Simulation summary

B20 RhSn(100) surface by RPBE => RPBE-calculated oxygen adsorption energy ΔE_O* 1.33 eV, CO adsorption energy using the revised PBE functional of Hammer, Hansen and Nørskov -1.39 eV, ΔE_O* − ΔE_CO* from RPBE 2.72 eV
RhIr2Te6 (rhodium iridium telluride) [P-1, no. 2], (01-1) slab by RPBE => RPBE-calculated oxygen adsorption energy ΔE_O* 1.79 eV, OH adsorption energy using the revised PBE functional of Hammer, Hansen and Nørskov 0.93 eV, ΔE_O* − ΔE_OH* from RPBE 0.86 eV
Pd4Bi [I4/m], (121) surface by RPBE => RPBE-calculated oxygen adsorption energy ΔE_O* 1.66 eV, OH adsorption energy using the revised PBE functional of Hammer, Hansen and Nørskov 0.84 eV, ΔE_O* − ΔE_OH* from RPBE 0.81 eV
Ni3GeTe2(0001) surface [P63/mmc, no. 194] by RPBE => RPBE-calculated oxygen adsorption energy ΔE_O* 2.29 eV, OOH adsorption energy using the revised PBE functional of Hammer, Hansen and Nørskov 4.55 eV, ΔE_O* − ΔE_OOH* from RPBE -2.26 eV
Ti5CuSb2 (titanium copper antimonide) [I4/mcm, no. 140], (100) slab by RPBE => RPBE-calculated oxygen adsorption energy ΔE_O* -2.98 eV
Ir-Ga compound IrGa3 [Cmcm, no. 63], (010) slab by RPBE => RPBE-calculated oxygen adsorption energy ΔE_O* -0.19 eV